First-principles data

r²SCAN+rVV10 predicts that C22H16N2O12 (P-1, triclinic) has a mean Bader effective charge Q_B of C of 0.56 e, a mean Bader effective charge Q_B of H of 0.33 e, a mean Bader effective charge Q_B of O of -1.25 e and a mean Bader effective charge Q_B of N of -1.36 e.
r²SCAN+U predicts that Mg14NiVO16 (Pmmm) has a mean Bader effective charge Q_B of Mg of 1.74 e, a mean Bader effective charge Q_B of Ni of 1.25 e, a mean Bader effective charge Q_B of V of 1.44 e and a mean Bader effective charge Q_B of O of -1.70 e.
r2SCAN predicts that AgPd2La (Pmmn, orthorhombic) has a mean Bader effective charge Q_B of La of 1.56 e, a mean Bader effective charge Q_B of Pd of -0.63 e and a mean Bader effective charge Q_B of Ag of -0.29 e.
r2SCAN gives FeLaGe3 (Cmmm, orthorhombic) a mean Bader effective charge Q_B of La of 1.49 e, a mean Bader effective charge Q_B of Fe of -0.03 e and a mean Bader effective charge Q_B of Ge of -0.49 e.
r²SCAN+U gives BaV2O10As2 (Cc, monoclinic) a mean Bader effective charge Q_B of Ba of 1.70 e, a mean Bader effective charge Q_B of V of 2.16 e, a mean Bader effective charge Q_B of As of 2.84 e and a mean Bader effective charge Q_B of O of -1.17 e.
r2SCAN gives ZnPd3Ba3 (Cmcm, orthorhombic) a mean Bader effective charge Q_B of Ba of 1.11 e, a mean Bader effective charge Q_B of Pd of -1.09 e and a mean Bader effective charge Q_B of Zn of -0.08 e.
r²SCAN+rVV10 predicts that CuBa2Si (R3m, rhombohedral) has a mean Bader effective charge Q_B of Ba of 0.80 e, a mean Bader effective charge Q_B of Cu of -0.48 e and a mean Bader effective charge Q_B of Si of -1.13 e.
r2SCAN predicts that Ga2Ir2FeTi2Mg (P-4m2, tetragonal) has a mean Bader effective charge Q_B of Mg of 1.57 e, a mean Bader effective charge Q_B of Ti of 1.34 e, a mean Bader effective charge Q_B of Fe of 0.03 e, a mean Bader effective charge Q_B of Ir of -2.15 e and a mean Bader effective charge Q_B of Ga of 0.00 e.
r2SCAN gives PdIrZr6 (I4/mmm, tetragonal) a mean Bader effective charge Q_B of Zr of 0.64 e, a mean Bader effective charge Q_B of Ir of -2.13 e and a mean Bader effective charge Q_B of Pd of -1.40 e.
r2SCAN gives Al3AgGd2 (R-3m, rhombohedral) a mean Bader effective charge Q_B of Gd of 1.21 e, a mean Bader effective charge Q_B of Ag of -1.53 e and a mean Bader effective charge Q_B of Al of -0.30 e.
r2SCAN predicts that Ni2Fe (C2/m, monoclinic) has a mean Bader effective charge Q_B of Fe of 0.39 e and a mean Bader effective charge Q_B of Ni of -0.19 e.
r2SCAN predicts that Ni3FeB2 (Fmm2, orthorhombic) has a mean Bader effective charge Q_B of Fe of 0.57 e, a mean Bader effective charge Q_B of Ni of 0.04 e and a mean Bader effective charge Q_B of B of -0.34 e.
r²SCAN+rVV10 gives HfAc2Rb2S6 (C2/m, monoclinic) a mean Bader effective charge Q_B of Rb of 0.82 e, a mean Bader effective charge Q_B of Ac of 2.06 e, a mean Bader effective charge Q_B of Hf of 2.29 e and a mean Bader effective charge Q_B of S of -1.34 e.
r2SCAN gives Sc6As2PTe3 (C2/m, monoclinic) a mean Bader effective charge Q_B of Sc of 1.62 e, a mean Bader effective charge Q_B of As of -1.86 e, a mean Bader effective charge Q_B of P of -2.03 e and a mean Bader effective charge Q_B of Te of -1.32 e.
r2SCAN predicts that NbMnP2 (Pnma) has a mean Bader effective charge Q_B of Nb of 1.34 e, a mean Bader effective charge Q_B of Mn of 0.71 e and a mean Bader effective charge Q_B of P of -1.02 e.
r2SCAN gives AlAgMg4 (I422, tetragonal) a mean Bader effective charge Q_B of Mg of 1.17 e, a mean Bader effective charge Q_B of Ag of -2.81 e and a mean Bader effective charge Q_B of Al of -1.88 e.
r²SCAN+rVV10 predicts that PaPdKSe3 (Cmcm, orthorhombic) has a mean Bader effective charge Q_B of K of 0.82 e, a mean Bader effective charge Q_B of Pd of -0.19 e, a mean Bader effective charge Q_B of Pa of 2.08 e and a mean Bader effective charge Q_B of Se of -0.90 e.
r2SCAN predicts that ZnCoTa (Cmcm, orthorhombic) has a mean Bader effective charge Q_B of Ta of 1.20 e, a mean Bader effective charge Q_B of Co of -1.06 e and a mean Bader effective charge Q_B of Zn of -0.14 e.
r²SCAN+rVV10 predicts that Tl5Br4Cl (Immm) has a mean Bader effective charge Q_B of Tl of 0.68 e, a mean Bader effective charge Q_B of Br of -0.67 e and a mean Bader effective charge Q_B of Cl of -0.73 e.
r2SCAN gives Co5Zr4Mg (P4/mmm, tetragonal) a mean Bader effective charge Q_B of Mg of 1.54 e, a mean Bader effective charge Q_B of Zr of 1.35 e and a mean Bader effective charge Q_B of Co of -1.39 e.
r2SCAN gives Sn4AuIr3Ba2 (P-4m2, tetragonal) a mean Bader effective charge Q_B of Ba of 1.30 e, a mean Bader effective charge Q_B of Ir of -1.25 e, a mean Bader effective charge Q_B of Au of -0.79 e and a mean Bader effective charge Q_B of Sn of 0.49 e.
r²SCAN+rVV10 predicts that SrCaIrZn (R3m) has a mean Bader effective charge Q_B of Sr of 1.14 e, a mean Bader effective charge Q_B of Ca of 1.00 e, a mean Bader effective charge Q_B of Ir of -1.96 e and a mean Bader effective charge Q_B of Zn of -0.17 e.
r2SCAN gives Zr4N5 (C2/m, monoclinic) a mean Bader effective charge Q_B of Zr of 2.26 e and a mean Bader effective charge Q_B of N of -1.81 e.
r²SCAN+rVV10 predicts that C3H8N2O6Zn (P212121) has a mean Bader effective charge Q_B of N of -0.78 e, a mean Bader effective charge Q_B of H of 0.33 e, a mean Bader effective charge Q_B of Zn of 1.44 e, a mean Bader effective charge Q_B of C of 1.70 e and a mean Bader effective charge Q_B of O of -1.27 e.
r²SCAN+U gives BiNiV2O8 (P-3m1) a mean Bader effective charge Q_B of Bi of 2.21 e, a mean Bader effective charge Q_B of Ni of 1.45 e, a mean Bader effective charge Q_B of V of 2.27 e and a mean Bader effective charge Q_B of O of -1.03 e.
r2SCAN predicts that Re3La2B7 (Pcca, orthorhombic) has a mean Bader effective charge Q_B of La of 1.53 e, a mean Bader effective charge Q_B of Re of 0.23 e and a mean Bader effective charge Q_B of B of -0.54 e.
r2SCAN gives ZnK2P2O7 (P4_2/mnm, tetragonal) a mean Bader effective charge Q_B of K of 0.88 e, a mean Bader effective charge Q_B of Zn of 1.41 e, a mean Bader effective charge Q_B of P of 3.86 e and a mean Bader effective charge Q_B of O of -1.56 e.
r²SCAN+rVV10 predicts that Hg2AsCl2 (C2/m, monoclinic) has a mean Bader effective charge Q_B of Hg of 0.53 e, a mean Bader effective charge Q_B of As of 0.08 e and a mean Bader effective charge Q_B of Cl of -0.57 e.
r²SCAN+rVV10 predicts that C22H20N4O6 (P-1, triclinic) has a mean Bader effective charge Q_B of C of 0.41 e, a mean Bader effective charge Q_B of H of 0.18 e, a mean Bader effective charge Q_B of O of -1.25 e and a mean Bader effective charge Q_B of N of -1.32 e.
r2SCAN predicts that Mg3Ca4Sr2Ba3Si6O24 (P3, trigonal) has a mean Bader effective charge Q_B of Ba of 1.62 e, a mean Bader effective charge Q_B of Sr of 1.61 e, a mean Bader effective charge Q_B of Ca of 1.62 e, a mean Bader effective charge Q_B of Mg of 1.77 e, a mean Bader effective charge Q_B of Si of 3.29 e and a mean Bader effective charge Q_B of O of -1.65 e.
r²SCAN+rVV10 gives CeSe2Br2 (C2/m, monoclinic) a mean Bader effective charge Q_B of Ce of 1.90 e, a mean Bader effective charge Q_B of Se of -0.36 e and a mean Bader effective charge Q_B of Br of -0.59 e.
r2SCAN predicts that Y5Si3 (P63/mcm) has a mean Bader effective charge Q_B of Y of 1.45 e and a mean Bader effective charge Q_B of Si of -2.29 e.